Computed values

| Formula | Space group | Method | Result |
|---|---|---|---|
| Ni₃Pd₂Pt₂ | No. 65 | r2SCAN | ρ_calc 13.44 g/cm3; mean nearest-neighbour distance 2.505 Å; unit-cell parameter a 3.664 Å; b-axis length 19.79 Å; c lattice constant 2.655 Å; average Pd-site bond length (11 nearest neighbors) 2.863 Å |
| CsCu₂I₄Tl | No. 23 | r2SCAN | ρ_calc 4.794 g/cm3; mean nearest-neighbour distance 2.734 Å; unit-cell parameter a 8.370 Å; b-axis length 8.878 Å; c lattice constant 9.062 Å; average distance from the I site to its first coordination shell 2.432 Å |
| Co₂MnNi₆ | No. 12 | r2SCAN | ρ_calc 8.889 g/cm3; mean nearest-neighbour distance 2.441 Å; unit-cell parameter a 7.892 Å; b-axis length 3.542 Å; c lattice constant 7.435 Å; cell angle beta (conventional cell) 109.3 ° |
| Ni2Se3 | R-3m | r2SCAN+rVV10 | ρ_calc 6.977 g/cm3; mean nearest-neighbour distance 2.374 Å; unit-cell parameter a 3.500 Å; average Ni-site bond length (6 nearest neighbors) 2.440 Å |